Simulation summary

Q: What does DFT (r2SCAN) give for Ag3PS4 (Pmn21)?
A: The frequency of the lowest Γ-point optical mode (negative values denote imaginary frequencies) is 23.64 cm⁻¹, the ⟨ε_∞⟩ is 6.435 and the direction-averaged n(0) is 2.537.

Task: estimate the hybrid DFT (HSE06) result for orthorhombic Au5 Ru1 (Cmmm, orthorhombic) (remark: doubtful: the cell isn't fully relaxed).
Answer: computed E_g 0.00 eV